Simulation summary

| compound | space group | system | functional | remark | result |
|---|---|---|---|---|---|
| bare AlN(10-10) surface | - | surface Al atom (bonded to 3 N, and to F of the adsorbate; level with the adsorbate-free surface's top heavy atom; Al-N 1.82 to 2.05 Å, Al-adsorbate F 1.76 Å) beside intact adsorbed WF6, adsorbate coverage of 1.08 per nm² | PBEsol ΔSCF on r²SCAN+rVV10 geometries | its lab check passed, but had no case like this; partly dissociated, with a bond stretched by over 18%; at best metastable, as a reacted form is lower | aluminum 2p3/2 core-electron binding energy shift (ΔCEBE) from the same level in the substrate 1.59 eV |
| the gas-phase reaction BH2Br → BHBr + H | - | - | a collision-limit estimate on r²SCAN-D4//PBE0-D3(BJ) | not checked against measurements | upper limit of log10 k∞ (k∞ in s⁻¹) at 200 °C -28.8; upper limit of log10 k∞ (k∞ in s⁻¹) at 300 °C -20.8; upper limit of log10 k∞ (k∞ in s⁻¹) at 400 °C -15.1 |
| Co(0001): I2* → 2 I* | - | - | harmonic transition-state theory on r²SCAN+rVV10//rev-vdW-DF2 | the same calculation in rev-vdW-DF2 missed its lab check on barriers; no saddle, as the path falls straight to the products; a reactant or product has no intact minimum | 300 °C reverse rate constant per site at unit coverages, log10(k/s⁻¹) -15.0 |
| Σ21 (541)[-111] symmetric tilt grain boundary in CsCl-type IrAl | - | - | RPBE | not checked against measurements | EGB 1.088 J/m2 |
| Pd2Al3 | P-3m1 | vacancy-mediated Pd self-diffusion jump, jump distance 2.93 Å, fractional displacement (0.33, 0.67, -0.31) | RPBE + a wind-force scattering model | the same calculation in r2SCAN missed its lab check; its sign is often wrong in transition metals | electron-wind parameter K = ρZ_wind for I ∥ jump vector, counted negative when the wind drives the atom along the electron flow -273 μΩ-cm |
| zinc-blende BP | - | tin on the boron site (Sn_{B}), q = +1 | PBEsol | from a small supercell, whose images affect the defect strongly | isotropic on-site force constant of Sn 21.6 eV/Å² |
| La,Al-codoped m-HfO2 (P21/c), 6.25% La and 6.25% Al per cation site, compensating V_O on 3.12% of O sites | - | relaxed lattice parameters and positions (zero stress), one Hf28La2Al2O62 SQS, no configurational averaging | HSE06 | linear only in small fields | mean strain-clamped static permittivity, electronic plus ionic 18.4; lowest principal static dielectric constant at constant strain 16.1; middle principal static relative permittivity at fixed strain 18.1; ε_max^S (static, largest principal value) 21.1 |
| reaction Ru(PF3)5(g) + 5 (CH3)3CNH2(g) → Ru(s) + 5 CH3CCH(g) + 5 HCN(g) + 5 PH3(g) + 15 HF(g) | - | - | RPBE//rev-vdW-DF2 | this method missed its lab check, putting depositions too far uphill | electronic energy of reaction 30.88 eV; free energy of reaction, ΔGr, at 200 °C and a partial pressure of 1 bar for each gas 10.01 eV; free energy of reaction, ΔGr, at 300 °C and a partial pressure of 1 bar for each gas 6.28 eV; free energy of reaction, ΔGr, at 400 °C and a partial pressure of 1 bar for each gas 2.56 eV |
| Lu-doped layered hexagonal AlN (8.33% of cation sites, layers held flat) | - | on a wurtzite-phase (0001) template at -1% epitaxial strain, single quasirandom Al44Lu4N48 supercell | r²SCAN+rVV10 | - | effective CN of Al 3.3; average length of bonds to Al 1.803 Å; effective CN of Lu 4.3; average length of bonds to Lu 2.082 Å; effective CN of N 3.2; average length of bonds to N 1.810 Å |
| homogeneous gas-phase protolytic reaction between SiCl4 and CH3CH(CH3)OH producing SiCl3OCH(CH3)2 and HCl | - | - | transition-state theory with Eckart tunneling on CCSD(T)//ωB97X-D3(BJ) | the same calculation in ωB97M-V missed its lab check on rates; part of the path wasn't followed, so the barrier may be higher | log10(k∞/cm³ molecule⁻¹ s⁻¹) at 100 °C -24.0; log10(k∞/cm³ molecule⁻¹ s⁻¹) at 200 °C -22.2; log10(k∞/cm³ molecule⁻¹ s⁻¹) at 300 °C -20.9; log10(k∞/cm³ molecule⁻¹ s⁻¹) at 400 °C -20.0 |
| β-Si3N4(0001) with NH2 and NH coverages of 6.0 and 6.0 nm⁻² | - | gain peak (mostly the antisymmetric N-H stretch of weakly hydrogen-bonded NH2 bonded to Si) in the infrared difference spectrum (after less before, reacting groups only, field normal to the surface, 20 cm-1 line width) of the step Mo(CO)6 → Mo(CO)5* + CO, 1.5 nm² supercell | r²SCAN+rVV10 | not checked against measurements; the product may have lower forms | IR intensity gained per cell (single-line equivalent at equal height) 16 km/mol |
| gaseous pyridine | - | - | ωB97M-V//ωB97X-D3(BJ) | - | cation relaxation energy (E_relaxed − E_neutral geometry) -0.49 eV |